Simulation summary

According to transition-state theory on rev-vdW-DF2//r²SCAN+rVV10, H2 adsorbed on a full inhibitor layer of (diethylamino)trimethylsilane (bound by SiMe3(NEt2) + H* → SiC3H9* + C4H11N; 0.7 per nm²) on methyl-terminated amorphous SiO<sub>2</sub> with residual OH (2.8 Si-CH<sub>3</sub> and 1.4 OH per nm²), a model of SiOCH (lateral cell area 1.45 nm², under 10 Pa of gas) (remark: r2SCAN+rVV10 missed its lab check on layers' densities and losses; one patch of a glass that a learned potential made; the slab may have a lower form) has a common logarithm of the fraction of sites occupied by the intact molecule at equilibrium at 250 °C, disregarding reactions of -7.7.